| Formula | Case | Theory | Remark | Result |
|---|---|---|---|---|
| a-InGaZnO (In:Ga:Zn = 1:3:2) | Ga atom (bonded to 4 O; 3.13 Å from the defect) at interstitial H (charge +1; as a hydroxyl; nearest metals Ga at 2.3 Å, Ga at 2.4 Å, Zn at 2.5 Å, Zn at 2.9 Å and Ga at 3.1 Å) | LAK on r2SCAN geometries | such values missed their lab check; a learned potential made the glass; includes a lasting rearrangement of the glass | ⁷¹Ga quadrupolar coupling constant C_Q -18.7 MHz |
| pristine Al(111) | ordered monolayer of the alkyne C14H26 (R-C≡CH → RCC* + ½ H2, R = dodecyl), 4.15 molecules per square nanometre, with 2 in the computational cell | BEEF-vdW on rev-vdW-DF2 geometries | this kind of calculation missed its lab check; such changes were mostly too negative; a thicker slab binds a little more weakly | work function shift relative to the uncoated surface -1.32 eV |